DFT results

DFT (PBE) run on SnGeSi₄N₈ (space group Pm, no. 6), under biaxial strain of +3% in the (001) plane finished: electron effective mass = 0.37 m_e
PBE+D3(BJ) run on FePSe₃ (space group R-3, no. 148), under biaxial strain of -1.5% in the (0001) plane (remark: doubtful) finished: strain normal to the (0001) plane = 2.757 %
DFT (PBEsol) run on wurtzite magnesium telluride, under biaxial strain of +2.4% in the (0001) plane finished: static dielectric constant = 8.2 [measured: unstrained MgTe (β, wurtzite, P63mc): static permittivity = 6.1]
HSE06@PBE run on GaAlAs2 (space group P3m1) finished: theoretical band gap = 1.75 eV